First-principles data

With B2GP-PLYP-D3(BJ)//ωB97X-D3(BJ), we obtain for the gas-phase dissociation AsH2(NHtBu) → AsH(NHtBu) + H (remark: not checked against measurements) a bond dissociation energy at 0 K of 2.75 eV.
Calculations on the aqueous cleavage of the Si-Ge bond of SiH(GeH3)(SiH3)-GeH3 (a cluster model of SiGe) by water (3 further explicit waters, in pure water, associative path) with LC-ωPBE-D3(BJ)/SMD//B3LYP-D4 (remark: this method missed its lab check; in ωB97M-V/SMD it lies below a neighboring minimum, so is no barrier from that side) yield a Gibbs energy of the first transition state relative to the separated reactants (Si-O forms and 2 H transfers, 25 °C) of 120.3 kJ/mol.
With rev-vdW-DF2//r²SCAN+rVV10, we obtain for a full inhibitor layer of butanoic acid (bound by nPrCOOH → C4H7O* + O* + ½ H2) on bare Mo(110) (1.54 nm² cell, 3.9 molecules per nm²) (remark: r2SCAN+rVV10 missed its lab check on layers' densities and losses; the first product reacted further) a mean reaction energy per molecule of -3.33 eV and a reaction energy of putting back the most weakly held molecule of -2.58 eV.
With harmonic transition-state theory on RPBE//rev-vdW-DF2, we obtain for the reaction Me-amd* → CH3NC(CH3)NCH2* + H* on Al-terminated θ-CuAl2(001) (Me-amd: N,N'-dimethylacetamidinate) a log10 of the forward rate constant in s⁻¹ (200 °C) of -2.0, a log10 of the forward rate constant in s⁻¹ (300 °C) of 0.4, a log10 of the forward rate constant in s⁻¹ (400 °C) of 2.1 and a log10 of the backward rate constant in s⁻¹ (300 °C, per site at unit coverages) of 2.5.
Calculations on an added O atom (bonded to 2 Ti at 1.86 to 2.08 Å and 1 Zr at 1.99 Å; 1.7 Å into the amorphous ZrO2 from the electrode's outer plane) at interstitial O (1.7 Å into the amorphous ZrO2 from the electrode's outer plane) in a stack of sandwich of non-crystalline ZrO2 between TiN(001) slabs (oxygen content raised by 5.2 atoms per nm²) with PBEsol ΔSCF on r²SCAN geometries (remark: atoms' shifts narrowly missed their lab check; one small model of the interface; includes a wider rearrangement of the stack; atoms move off their sites; the oxide's binding energies are probably too high) yield a core-level O 1s binding energy (from the Fermi level, calibrated to one measured line) of 529.75 eV.
Calculations on gaseous SiH2(C2H4) (name: (ethylene)dihydridosilicon) with ωB97X-D3(BJ) yield a Hirshfeld charge on the Si atom of 0.31 e, a Hirshfeld charge on each lone H on the central Si of -0.06 e and a Hirshfeld charge on the ethylene ligand of -0.19 e.
With r²SCAN+rVV10, we obtain for the Mo_i defect in α-tin(II) oxide (remark: this charge state isn't settled) a Bader charge of the Mo atom (defect charge +1) of 1.41 e.
Calculations on the reaction H* → H(g) (desorption of a radical) at a surface C atom on hydrogen-terminated 4H-SiC(000-1) surface (0.98 nm² cell) with r²SCAN+rVV10 yield a length of the C-H bond before it breaks of 1.10 Å.